formula	space group	system	functional	remark	result
Mg<sub>2</sub>Zn<sub>2</sub>S<sub>3</sub>Se	Pm, #6	-1.6% uniaxial strain along [010]	r2SCAN	-	frequency of the lowest Γ-point optical mode (negative values denote imaginary frequencies) 65.86 cm-1; mean clamped-ion dielectric constant 4.703; long-wavelength refractive index n<sub>∞</sub> averaged over polarisation directions 2.169
ZnSiN<sub>2</sub>	R-3m, #166	-	PBEsol	doubtful	κ<sub>L</sub>,c(300 K) 5.625 W/m·K